Calculations on the (101) surface of Mo5Si3 (space group I4/mcm) (outer planes as cut: Mo/Mo/Si/Mo at depths of 0.0/0.7/1.1/1.3 Å, axes: 9.7 × 9.7 × 4.9 Å) with optB88-vdW//rev-vdW-DF2 (remark: not checked against measurements) yield a specific surface energy (at mid-range chemical potentials) of 2.61 J m-2. Calculations on BCl3 adsorbed on bare GaAs(110) (coverage 0.74 per nm², intact) with rev-vdW-DF2//r²SCAN+rVV10 (remark: the same calculation in r2SCAN+rVV10 missed its lab check) yield a ΔE_ads (negative means binding) of -0.96 eV.